We ran r2SCAN+rVV10 on a randomly substituted solid solution of Cu2CdSnTe3.6S0.4 [#121] and found that its E_mix is 11.1 meV atom⁻¹, its interaction parameter of mixing Ω_mix is 0.246 eV per shared site, its volumetric mass density is 6.00 g/cc and its excess volume relative to Vegard's law is -0.1 %. When a randomly substituted solid solution of CuGa(Te1−xSx)2 (x = 0.896) [#122] is calculated with r2SCAN+rVV10, the E_mix is 22.1 meV atom⁻¹, the interaction parameter of mixing Ω_mix is 0.473 eV per shared site, the volumetric mass density is 4.71 g/cc and the excess volume relative to Vegard's law is 0.0 %. We ran r2SCAN meta-GGA on a randomly substituted solid solution of Au3In0.5Sc0.5 [#59] and found that its E_mix is 6.1 meV atom⁻¹, its interaction parameter of mixing Ω_mix is 0.097 eV per shared site, its volumetric mass density is 15.33 g/cc and its excess volume relative to Vegard's law is 0.0 %. When a random alloy of Sr2V0.75Fe0.25O4 [I4/mmm] is calculated with r2SCAN+U (remark: One of its two starts of the spins gave no result, and may have been far lower, so its energies are only upper limits), the E_mix is -27.7 meV atom⁻¹, the interaction parameter of mixing Ω_mix is -1.035 eV per shared site, the volumetric mass density is 5.18 g/cc and the excess volume relative to Vegard's law is 0.3 %. We ran r2SCAN+rVV10 on a random alloy of ZnTe0.489Se0.511 [F-43m] and found that its E_mix is 19.3 meV atom⁻¹, its interaction parameter of mixing Ω_mix is 0.155 eV per shared site, its volumetric mass density is 5.56 g/cc and its excess volume relative to Vegard's law is -0.1 %. We ran r2SCAN meta-GGA on a randomly substituted solid solution of InTaxNb1−xO4 (x = 0.9) [#13] and found that its E_mix is 0.0 meV atom⁻¹, its interaction parameter of mixing Ω_mix is -0.002 eV per shared site, its volumetric mass density is 8.03 g/cc and its excess volume relative to Vegard's law is 0.0 %. We ran r2SCAN meta-GGA on a random alloy of Sc2S1.9Se1.1 [Fddd] and found that its E_mix is 6.4 meV atom⁻¹, its interaction parameter of mixing Ω_mix is 0.046 eV per shared site, its volumetric mass density is 3.53 g/cc and its excess volume relative to Vegard's law is 0.0 %. We ran r2SCAN meta-GGA on a randomly substituted solid solution of YxZr1−xB2 (x = 0.5) [#191] and found that its E_mix is 21.3 meV atom⁻¹, its interaction parameter of mixing Ω_mix is 0.255 eV per shared site, its volumetric mass density is 5.54 g/cc and its excess volume relative to Vegard's law is -0.3 %. We ran r2SCAN meta-GGA on a randomly substituted solid solution of IrxRh1−xGe (x = 0.75) [#62] and found that its E_mix is -4.2 meV atom⁻¹, its interaction parameter of mixing Ω_mix is -0.045 eV per shared site, its volumetric mass density is 12.98 g/cc and its excess volume relative to Vegard's law is 0.0 %. When a randomly substituted solid solution of SrZrxSn1−xO3 (x = 0.75) [#140] is calculated with r2SCAN meta-GGA (remark: The cell didn't keep the structure that is given, since the atoms of one kind of site moved 0.35 Å together, so its values are those of a distorted form), the E_mix is -11.0 meV atom⁻¹, the interaction parameter of mixing Ω_mix is -0.294 eV per shared site, the volumetric mass density is 5.64 g/cc and the excess volume relative to Vegard's law is 0.1 %. When a randomly substituted solid solution of LaxMg1−xCoGe (x = 0.25) [#129] is calculated with r2SCAN meta-GGA, the E_mix is 30.1 meV atom⁻¹, the interaction parameter of mixing Ω_mix is 0.481 eV per shared site, the volumetric mass density is 6.05 g/cc and the excess volume relative to Vegard's law is 2.1 %. We ran r2SCAN meta-GGA on a randomly substituted solid solution of MnxZn1−xPd (x = 0.75) [#123] and found that its E_mix is 9.3 meV atom⁻¹, its interaction parameter of mixing Ω_mix is 0.099 eV per shared site, its volumetric mass density is 9.36 g/cc and its excess volume relative to Vegard's law is 0.2 %.